## ordered InP0.875As0.125 (Pmmm, No. 47), neutral As antisite on the In site (site 3 of 4), relative to the pure elements, supercell of 32 atoms
PET-MAD-S 1.6 (machine-learned potential) results
defect formation energy: 0.68 eV

## kotulskite (PdTe) (P63/mmc), Hf substituting for Pd, 1 in 16
r2SCAN results
DOS within ~0.4 eV of EF: 0.533 states/eV per atom

## La8SiSb5 (I-4, No. 82), neutral Si antisite on the Sb site (site 1 of 2), relative to the pure elements, supercell of 28 atoms
r2SCAN+SOC results
remark: doubtful: it includes the strain energy of another functional's geometry
defect formation energy: 1.37 eV

## Sc-Pd-Ag compound Sc2PdAg (P4/mmm, No. 123), (110) slab, 11.7 Å thick
r2SCAN results
specific surface energy: 1.22 J/m²

## Ba2SrS3 (P-3m1)
AM05 results
formation energy from the elements: -2.24 eV per atom

## Zr-Fe-Co compound Zr4FeCo3 (I4/mmm, No. 139)
PBEsol results
remark: doubtful: it relaxed to a cell whose proportions differ from the given one's by over 8%
magnetization M: 0.30 μB/atom

## NiBi2O6 (nickel bismuth oxide) (Pnnm, No. 58), neutral O monovacancy (site 2 of 2), calculated in a cell of 36 atoms
r2SCAN results
maximum change in position of a host atom: 0.306 angstrom

## Sc2In3GaN6 (C2/m), neutral N vacancy (next to 1 Ga, 4 In and 1 Sc), 36-atom cell
HSE06 results
theoretical maximum bandgap in the neighbourhood of the Fermi energy: 1.038 eV
theoretical HOMO-LUMO energy gap ΔEHL: 0.000 eV